Formula & Symmetry & System & Theory & Remark & Result \\
\hline
PtRuCrMo & Pmmm, #47 & - & r²SCAN + SOC & - & magnetic anisotropy constant K 6.45 MJ/m³; MAE 2.3 meV per magnetic atom; magnetocrystalline anisotropy field μ₀H_A 49 T; magnetic hardness parameter κ 8.58; theoretical maximum energy product 22 kJ/m³ \\
monolayer arsenene supported on Rh (110) & - & - & r²SCAN+rVV10 & the sheet didn't stay whole & vacuum-level shift ΔE$_{vac}$ upon sheet adsorption -0.101 eV \\
Ta4Mo3Fe & Pmmm & - & r2SCAN meta-GGA & - & Néel temperature T$_{N}$ 205 K; paramagnetic Curie–Weiss temperature 224 K \\
Ag2HgGeTe2Se2 & C2 & - & r²SCAN+rVV10 & - & V$_{zz}$ at the Hg nucleus 21.4 ×10²¹ V/m²; η$_{Q}$(Hg) 0.79; magnitude of the Hg quadrupole coupling constant 200 MHz; maximum mercury nuclear quadrupole resonance (NQR) frequency 110 MHz \\
BeO & P63mc & Cl migration by the vacancy mechanism, wurtzite, on O's site, paired with a vacancy of O, charge +1 & r2SCAN meta-GGA & only the highest hops were relaxed with spin polarisation & migration barrier at least along [1 2 0] 4.98 eV \\
Ag$_{4}$SiO$_{4}$ (101) on top of Bi$_{2}$Te$_{3}$ (0001) & - & - & r²SCAN+rVV10 with HSE06 band edges & - & valence band offset (Ag$_{4}$SiO$_{4}$ relative to Bi$_{2}$Te$_{3}$) -0.25 eV; conduction band offset (Ag$_{4}$SiO$_{4}$ relative to Bi$_{2}$Te$_{3}$) 1.46 eV \\
Ta$_{2}$FeS$_{6}$ & Cm, #8 & negative charge carriers (e⁻) & HSE06 + SOC & - & peak thermoelectric power factor per relaxation time at 300 K 34 ×10¹⁰ W/(m K² s); peak thermoelectric power factor per relaxation time at 600 K 61 ×10¹⁰ W/(m K² s); peak thermoelectric power factor per relaxation time at 900 K 75 ×10¹⁰ W/(m K² s) \\
GaAgSr & P$\bar{6}$m2, #187 & - & r2SCAN meta-GGA & - & lowest plasmon frequency 2.03 eV; width of the transparency window above the plasmon 0.00 eV \\